Calculated properties

| Crystal | Symmetry | Method | Reflectivity (450 nm) [%] | Reflectivity (550 nm) [%] | Reflectivity (633 nm) [%] | Reflectivity (650 nm) [%] |
|---|---|---|---|---|---|---|
| BaMg6Zn6 | #71 | r2SCAN | 79 | 80 | 79 | 79 |
| Ta2VCo9 | #123 | r2SCAN | 65 | 63 | 63 | 63 |
| Zr5Sn3Ge | #193 | r2SCAN | 46 | 48 | 52 | 51 |
| AuGeSe3 | #12 | r2SCAN+rVV10 | 33 | 36 | 37 | 38 |
| ordered W0.5Mo0.5B | #26 | r2SCAN | 55 | 60 | 64 | 64 |
| SrMg2Al2 | #139 | r2SCAN | 54 | 56 | 64 | 65 |
| SrPd2As2 | #139 | r2SCAN | 37 | 48 | 50 | 52 |
| ordered YMg0.8Zn0.2 | #123 | r2SCAN | 52 | 53 | 54 | 54 |